Simulation summary

Task: estimate the r²SCAN result for Cr2GaN MAX phase.
Answer: volume 11.6 Å³/atom

Q: What does r2SCAN with HSE06 band edges give for N(Al) in ScAl7N8 (Cm, no. 8) (site 2a at 0.51 0 0.01)?
A: The emission width at 300 K (hole capture at charge -1) is 0.65 eV.